crystal & symmetry & system & method & result & measured \\
\hline
GaAl$_2$Sb$_3$ & P3m1 & - & GGA-PBE & mass density 4.485 g/cm³; avg. NN distance r$_{NN}$ 2.695 angstrom; length of lattice vector a 4.403 angstrom; lattice parameter c 10.78 angstrom; ⟨d⟩ from the Sb site to its 4 NNs 2.696 angstrom & - \\
SrLaCoO$_4$ & Cmcm & - & GGA-PBE & mass density 6.335 g/cm³; avg. NN distance r$_{NN}$ 2.101 angstrom; length of lattice vector a 5.427 angstrom; b-axis length 12.41 angstrom; lattice parameter c 5.440 angstrom; ⟨d⟩ from the Co site to its 6 NNs 1.959 angstrom & - \\
Ba3SrCo4O12 & Pm & spins alternating (001) planes & GGA-PBEsol & mass density 6.132 g/cm³; avg. NN distance r$_{NN}$ 2.028 angstrom & - \\
K2NiF4-type calcium orthogermanate & - & - & GGA-PBEsol & mass density 4.428 g/cm³; avg. NN distance r$_{NN}$ 1.979 angstrom; length of lattice vector a 3.738 angstrom; lattice parameter c 11.64 angstrom; shortest interatomic distance involving Ca 2.233 angstrom & density = 4.42 g/cm³ (K2NiF4 type, 298 K, X-ray density, X-ray powder diffraction), a = 3.7, c = 11.88 Å (K2NiF4 type, 298 K, X-ray powder diffraction) \\
CuRuMoNi & F-43m & - & GGA-PBEsol & mass density 10.33 g/cm³; avg. NN distance r$_{NN}$ 2.554 angstrom; length of lattice vector a 5.899 angstrom; ⟨d⟩ from the Mo site to its 8 NNs 2.554 angstrom & - \\
Li$_2$TaBiN$_4$ & C2/m & - & LDA & mass density 8.492 g/cm³; avg. NN distance r$_{NN}$ 2.136 angstrom; length of lattice vector a 10.19 angstrom; b-axis length 3.120 angstrom; lattice parameter c 5.694 angstrom; lattice parameter β (conventional cell) 96.59 deg & - \\
InAl$_2$N$_3$ & Cmc2$_1$ & - & GGA-PBEsol & mass density 4.895 g/cm³; avg. NN distance r$_{NN}$ 1.940 angstrom; length of lattice vector a 9.766 angstrom; b-axis length 5.616 angstrom; lattice parameter c 5.215 angstrom; ⟨d⟩ from the In site to its 4 NNs 2.160 angstrom & - \\
Ba$_2$ScTaO$_6$ & P4/mmm & - & GGA-PBEsol & mass density 7.171 g/cm³; avg. NN distance r$_{NN}$ 2.163 angstrom; length of lattice vector a 4.085 angstrom; lattice parameter c 8.279 angstrom; ⟨d⟩ from the Sc site to its 6 NNs 2.092 angstrom & - \\
Tl$_2$LiBiCl$_6$ & P4/mmm & - & GGA-PBEsol & mass density 4.824 g/cm³; avg. NN distance r$_{NN}$ 2.723 angstrom; length of lattice vector a 5.254 angstrom; lattice parameter c 10.44 angstrom; ⟨d⟩ from the Tl site to its 17 NNs 3.843 angstrom & - \\
D019 Ti$_3$Ga & P6$_3$/mmc & - & GGA-PBEsol & mass density 5.635 g/cm³; avg. NN distance r$_{NN}$ 2.762 angstrom; length of lattice vector a 5.623 angstrom; lattice parameter c 4.592 angstrom; ⟨d⟩ from the Ga site to its 12 NNs 2.802 angstrom & a = 5.75, c = 4.636 Å (α2, D0_19) \\
Sn$_4$TaGe$_3$ & P3m1 & - & GGA-PBE & mass density 5.956 g/cm³; avg. NN distance r$_{NN}$ 2.650 angstrom; length of lattice vector a 4.357 angstrom; lattice parameter c 14.81 angstrom; ⟨d⟩ from the Ta site to its 4 NNs 2.707 angstrom & - \\
cubic Laves phase GdPt$_2$ & - & - & GGA-PBEsol & mass density 16.48 g/cm³; avg. NN distance r$_{NN}$ 2.846 angstrom; length of lattice vector a 7.613 angstrom; ⟨d⟩ from the Pt site to its 6 NNs 2.692 angstrom & a = 7.577 Å (C15 Cu2Mg type) \\